compound; space group; system; measured; functional; remark; result
rhombohedral Co2Ni2Pd3; R3m; -; -; SevenNet-l3i5 (machine-learned potential); -; softest optical mode frequency at q = 0 (negative if unstable) 46.39 cm-1
orthorhombic ordered Mo0.5W0.5Pd2; Pmmn; -; -; PET-OMat-S (machine-learned potential); -; "Voigt–Reuss–Hill shear modulus 89.10 GPa; E_Hill 234.2 GPa; maximum zone-centre vibrational frequency of the computational cell 214.2 cm-1; Poisson's ratio (Hill) 0.314; polycrystalline longitudinal sound velocity 5.049 km s⁻¹; shear sound speed (polycrystalline) 2.628 km s⁻¹"
rhombohedral Ba2NiP; R3m; -; -; r2SCAN+rVV10; -; near-Fermi-level density of states (DOS, window half-width ≈ 0.4 eV) 0.614 states/eV per atom
trigonal FeO8RbS2; P-3; -; -; hybrid DFT (HSE06); not the ground state; "lattice constant a 4.905 angstrom; c 8.513 angstrom"
orthorhombic Cd2Hg4Se3Te9Zn6; Fmm2; -; -; MACE-MPA-0 (machine-learned potential); -; bulk modulus B 41 GPa
Ca6AuAg; I4/mmm; (100) surface, 10.4 Å film; -; DFT-PBEsol; -; near-Fermi-level density of states (DOS, window half-width ≈ 0.2 eV) 0.889 states/eV per atom
monoclinic AtCl5La2; Pm; neutral Cl antisite on the At site, supercell size: 32 atoms, reference: pure elements; -; PET-MAD-S 1.6 (machine-learned potential); -; defect formation energy -1.65 eV
ScNbC2; P63/mmc; -; -; optPBE-vdW; -; near-Fermi-level density of states (DOS, window half-width ≈ 0.4 eV) 0.277 states/eV per atom
monoclinic BiSbSc2Se6; Cm; -; -; r2SCAN+D3(BJ)-ATM; -; calculated E_gap 1.19 eV
tetragonal AgCa2Ge3Zn4; P-4m2; neutral vacant Ge site (4-fold site), supercell size: 30 atoms, reference: pure elements; -; hybrid DFT (HSE06); doubtful: it includes the strain energy of another functional's geometry; defect formation energy 1.87 eV
hexagonal SeSnTeZn; P6_3mc; freestanding sheet, 2 monolayers; -; r2SCAN-L; doubtful; IP 5.99 eV
tetragonal Ir2Mo; I4_1/amd; (101) slab, slab thickness = 7.6 Å; -; DFT-PBEsol; -; near-Fermi-level density of states (DOS, window half-width ≈ 0.2 eV) 1.083 states/eV per atom
hexagonal AuC2Nb4Zn; P-6m2; neutral vacant Nb site (site 2 of 2), supercell size: 32 atoms, reference: pure elements; -; hybrid DFT (HSE06); doubtful: it includes the strain energy of another functional's geometry; defect formation energy 4.12 eV
tetragonal AgGa3Sr2Zn4; P-4m2; -; -; DFT-PBEsol; -; near-Fermi-level density of states (DOS, window half-width ≈ 0.4 eV) 0.430 states/eV per atom
C49 Si2Zr; -; (100) slab, slab thickness = 7.3 Å; Si2Zr (Cmcm): work function 3.9 eV; DFT (r2SCAN); -; WF 4.54 eV
monoclinic Al4Cu2Ti3; C2/m; (001) slab, slab thickness = 20.3 Å; -; DFT (r2SCAN); -; "mean nearest-neighbour distance 2.519 angstrom; film thickness measured between the outermost atomic centers 18.72 angstrom; shortest interatomic distance 2.386 angstrom"
tetragonal Pb2SnSrTe4; P4/mmm; neutral H interstitial, supercell size: 32 atoms, reference: pure elements; -; DFT-PBEsol; -; defect formation energy 1.06 eV
tetragonal Al4Au3La2Pt; P-4m2; neutral Au antisite on the La site, 30-atom host supercell; -; HISS; -; near-Fermi-level density of states (DOS, window half-width ≈ 0.4 eV) 0.388 states/eV per atom
LiBaAlF6; P312; neutral Ne interstitial, 27-atom cell; -; DD-RSH-CAM; -; "calculated widest gap in the density of states around EF 13.59 eV; calculated highest occupied to lowest unoccupied eigenvalue gap 13.59 eV"
monoclinic As3BiS6; P2_1/m; -; -; PET-OMAD-S+D3(BJ) (machine-learned potential); -; mean atomic volume 20.3 Å³/atom
tetragonal Au3Ba2MgZn4; P-4m2; neutral Ba interstitial, 30-atom host supercell; -; DFT (LDA); -; near-Fermi-level density of states (DOS, window half-width ≈ 0.4 eV) 0.512 states/eV per atom
rhombohedral Br6CdNa2Sn; R3; -; -; WC; -; "calculated widest gap in the density of states around EF 2.104 eV; calculated highest occupied to lowest unoccupied eigenvalue gap 2.104 eV"
monoclinic HfPtSe6Zr; Cm; Cr atom occupying a Pt lattice site, 25% Cr-doped; -; DFT (r2SCAN); doubtful: the moment doesn't fit the electron count, so bands are partly filled on this k-mesh; "total spin moment per cell 2.848 μB; maximum site-projected spin moment 2.927 μB"
LiNbO3-type MgO3Ti; -; Cu atom occupying a Mg lattice site, on 1 of 8 sublattice sites; undoped MgO3Ti (geikielite, R-3): band gap 3.7 eV; hybrid DFT (HSE06); doubtful; calculated widest gap in the density of states around EF 3.403 eV